tetragonal TaCu2Al (110) [P4/mmm], 4.0 Å film by optB88-vdW => work function φ 4.20 eV
orthorhombic YZr2Ga (001) [Cmcm], 8.3 Å film by rMS-RPBEl => work function φ 3.16 eV
rhombohedral Co2AgCu (11-20) [R-3m], 7.7 Å film by DFT (r2SCAN) => work function φ 4.20 eV
orthorhombic MnFeGe (010) [Pmmn], 5.7 Å film by DFT (r2SCAN) => work function φ 4.50 eV
cubic MgYAuAg (110) [F-43m], 9.7 Å film by hybrid DFT (HSE06) => work function φ 3.28 eV
cubic ZrRuRhGa (110) [F-43m], 11.0 Å film by r2SCAN+SOC => work function φ 4.15 eV
tetragonal Mg2ScZn (110) [P4mm], 17.8 Å film by hybrid DFT (HSE06) => work function φ 3.52 eV
orthorhombic Co3Si (100) [Pmmn], 5.9 Å film by hybrid DFT (HSE06) => work function φ 4.64 eV
Li2NiO2, (0001) film, about 10 Å thick, with Na for the outermost Li by AM05 => work function φ 1.94 eV
monoclinic Ti6Ni2N (100) [C2/m], 5.0 Å film by DFT (r2SCAN) => work function φ 4.54 eV
tetragonal Ta2Al (101) [I4/mcm], 17.8 Å film by WC => work function φ 3.96 eV
tetragonal FeCoPt (110) [I4mm], 5.7 Å film by DFT (PBEsol) => work function φ 5.15 eV
tetragonal TiTa (100) [P4/nmm], 11.4 Å film by DFT (PBEsol) => work function φ 3.68 eV
tetragonal SrMnNiGe2 (100) [I-4m2], 6.2 Å film by hybrid DFT (HSE06) (remark: doubtful) => work function φ 3.53 eV
rhombohedral La4Zn2In (10-11) [R-3m], 8.9 Å film by BEEF-vdW => work function φ 3.06 eV
tetragonal WZnAl2 (100) [I-4m2], 5.5 Å film by DFT (r2SCAN) => work function φ 4.43 eV